Calculated properties

When LaAgSb₂ in P4/nmm is calculated with PBEsol (remark: doubtful), the mean density of states in a window of roughly ±0.2 eV centred on E_F is 0.268 states/eV per atom.